Calculated properties

Q: What does PET-OMAD-S (machine-learned potential) give for neutral V(Ga) in In2GaSb3 (P3m1) (24-atom supercell under +2% (0001) biaxial strain ({111} of the parent cubic lattice), pure-element chemical potentials)?
A: The energy of formation is 2.05 eV.

Task: estimate the GGA-PBE result for a neutral Si-on-Te antisite in a sheet of SiTe2 (36-atom cell, Te-rich) (remark: doubtful).
Answer: energy of formation 0.15 eV

Task: estimate the r2SCAN+rVV10 result for neutral V(N) (site 1 of 3) in Sc4InN5 (R-3m) (30-atom cell, μi = μi(pure element)) (remark: doubtful: it includes the strain energy of another functional's geometry).
Answer: energy of formation 4.34 eV

Q: What does GGA-PBE give for neutral V(Si) in Hf2Si (I4/mcm) (24-atom supercell, Si-rich conditions) (remark: doubtful: it includes the strain energy of another functional's geometry)?
A: The energy of formation is 3.37 eV.

Task: estimate the r²SCAN result for a neutral Mg vacancy (8-fold site) in Mg5Hg3 (P63/mcm) (32-atom cell, Hg-rich) (remark: doubtful).
Answer: energy of formation 0.63 eV

Task: estimate the PET-OMat-S (machine-learned potential) result for a neutral O vacancy in stishovite (SiO2) (P42/mnm) (24-atom cell, Si-rich).
Answer: energy of formation 2.47 eV

Task: estimate the PET-OMat-S (machine-learned potential) result for neutral C(N) in Hf2CN (R-3m) (28-atom cell, μi = μi(pure element)).
Answer: energy of formation 1.55 eV

Task: estimate the PET-OMAD-S (machine-learned potential) result for a neutral Se vacancy (site 1 of 4) in W3MoSe4Te4 (P3m1) (36-atom cell, from the pure elements) (remark: doubtful: it includes the strain energy of another functional's geometry).
Answer: energy of formation 3.64 eV

Task: estimate the PET-OMat-S (machine-learned potential) result for neutral Na(Ga) in NaGaSe2 (I4/mcm) (32-atom cell, μi = μi(pure element)).
Answer: energy of formation 1.62 eV

Q: What does PET-OMat-S (machine-learned potential) give for neutral V(Sc) (site 2 of 3) in Sc5InN6 (P2/m) (24-atom cell, μi = μi(pure element))?
A: The energy of formation is 9.16 eV.

Q: What does PBE+D3(BJ) give for neutral Mg(i) in MgZn3O4 (Amm2) (32-atom cell, μi = μi(pure element)) (remark: doubtful: it includes the strain energy of another functional's geometry)?
A: The energy of formation is -0.18 eV.

Q: What does MACE-MPA-0 (machine-learned potential) give for neutral V(Ge) (8-fold site) in PtNiGeSi (Pm) (32-atom cell, μi = μi(pure element))?
A: The energy of formation is 1.07 eV.

Task: estimate the GGA-PBE result for neutral Mg(i) in Mg7La (P4/mmm) (+2% biaxial (001) strain, 64-atom supercell, La-rich conditions) (remark: doubtful: it includes the strain energy of another functional's geometry).
Answer: energy of formation 2.34 eV

Task: estimate the LDA result for neutral Zn(i) in CdZnO2 (P-4m2) (32-atom cell, μi = μi(pure element)).
Answer: energy of formation 1.33 eV

Task: estimate the GGA-PBEsol result for neutral V(Sn) (10-fold site) in Zr2PtNiSn2 (R3m) (24-atom cell, μi = μi(pure element)).
Answer: energy of formation 4.87 eV

Q: What does GGA-PBEsol give for neutral H(i) in WC-type TaN (36-atom supercell, N-rich conditions) (remark: doubtful: it includes the strain energy of another functional's geometry)?
A: The energy of formation is 0.71 eV.